Crystal	Space group	Case	Functional	Calculated energy band gap [eV]
MgCdHg₂S₄	P3m1	on the lattice of MgCdHg2Se4	HSE06	1.03
Ga₃TeSe₂	Cm	-	rVV10	0.16